First-principles data

gas-phase reaction IrF6 + NH3 → IrF5(NH2) + HF by PBE0-D3(BJ) (remark: not checked against measurements; the barrier from the reactants' complex may be much higher) => H<sub>TS</sub> − ΣH(separated reactants) at 298 K, one step 97.2 kJ mol⁻¹, entropy of activation at 298 K and 1 bar (elementary step, from separated reactants) -97 J/(mol K)
EI fragmentation AgCl(CO) + e⁻ → [CO]⁺ + AgCl + 2e⁻ (gas phase) by ωB97M-V//ωB97X-D3(BJ) (remark: not checked against measurements) => 0 K thermochemical limit for the reaction 15.19 eV
bare Rh(111), ordered monolayer of the thiol C12H26S (R-SH → RS* + ½ H2, R = dodecyl), 4.02 molecules per nm², 1 per cell by rev-vdW-DF2 => n(gauche) for the tail bonds 0 per cell, average number of molecule–surface bonds 3 per molecule, mean molecule–substrate sulfur–rhodium bond distance 2.50 Å
a-In–Ga–Zn–O with cation ratio In:Ga:Zn = 1:1:4, Zn atom (with a share of the trapped electrons; neighbours O at 2.00, 2.01 and 2.03 Å; nearest metal Zn at 2.58 Å; 3.85 Å from the defect) at interstitial H (charge -1; as a hydroxyl; nearest metals Zn at 2.5 Å, In at 2.5 Å, Zn at 2.6 Å, Zn at 2.6 Å and In at 2.7 Å) by DFT (r2SCAN) (remark: a learned potential made the glass; it may ionize in a larger cell; metals trap two of the electrons, and in HSE06 such forms are almost never as stable as charge +1; includes a lasting rearrangement of the glass) => increase in s-electron count within the atomic sphere relative to the same atom without the defect 0.08
fluorinated monoclinic HfO2(-111), with 18.3 F per nm², ligand transfer F* + GeCl4 → Cl* + GeFCl3, which hands Cl to a top Hf atom (originally bonded to 5 F and 3 O), 1.31 nm² cell by r2SCAN+rVV10 (remark: this method missed its lab check on barriers; the starting site has a lower form; the surface is metastable, as it has a lower form) => activation energy from the adsorbed state 1.05 eV, energy of the transition state relative to the isolated reactants 0.57 eV, E<sub>a</sub>,rev (from the adsorbed products) 0.38 eV
the reaction CH2NC* → CHNC* + H* on Mo(111) by rev-vdW-DF2 (remark: not checked against measurements) => reaction energy with each species adsorbed separately -0.32 eV
amorphous InGaZnO4, O atom (of a hydroxyl; neighbours Zn at 2.00 Å (which has 4 O), Zn at 2.03 Å (4 O), Zn at 2.04 Å (4 O); H at 0.978 Å; 0.98 Å from the defect) at interstitial H (charge +1; as a hydroxyl; nearest metals Zn at 2.3 Å, Zn at 2.6 Å, Zn at 2.6 Å, Zn at 2.7 Å and Ga at 2.8 Å) by LAK on r2SCAN geometries (remark: such values missed their lab check; a learned potential made the glass) => ¹⁷O QCC (C_Q) -5.23 MHz, EFG tensor asymmetry 0.29
Cu(111) (clean surface), butanethiol adsorbed, 0.88 nm² cell by RPBE//r2SCAN+rVV10 (remark: not checked against measurements) => adsorption energy for molecular (undissociated) adsorption, negative if favorable 0.22 eV
NiAl (Pm-3m), free-standing 3.04 nm thick (110) film, 15 atomic layers, 300 K, current along [001], by projection on atomic spheres by DFT (r2SCAN) => proportion of the total ballistic conductance G<sub>bal</sub> on the Al and Ni atoms of plane 7 from the top 6.5 %, proportion of the total ballistic conductance G<sub>bal</sub> on the Al and Ni atoms of plane 8 from the top 6.4 %
SiCl<sub>4</sub> on Ge(100)-(2×1) with each dimer atom capped by a single H, coverage 0.78 per nm², intact by r2SCAN+rVV10 (remark: not checked against measurements) => ΔE<sub>ads</sub> (negative means binding) -0.34 eV
methyl-functionalized amorphous SiO<sub>2</sub> (model of SiOCH) with 2.8 Si-CH<sub>3</sub>/nm² and 1.4 OH/nm², reaction O-H* + SiCl4 → O-SiCl3* + HCl, 1.45 nm² cell by r2SCAN+rVV10 (remark: this method missed its lab check on barriers; one patch of a glass that a learned potential made; the slab may have a lower form) => activation barrier from the adsorbed state 1.03 eV, apparent barrier (transition state vs. separated reactants) 0.56 eV
(100)-oriented orthorhombic HfO<sub>2</sub> on amorphous SiO<sub>2</sub>, Si atom (bonded to 4 O at 1.62 to 1.64 Å; 5.3 Å into the amorphous SiO2 from the interface) in a stack by r2SCAN ΔSCF on HSE06 geometries (remark: atoms' shifts narrowly missed their lab check; one small model of the interface; the frozen core made Si's shifts 12% too large in test molecules) => Si 2p CLS vs. mean BE inside a-SiO<sub>2</sub> 0.10 eV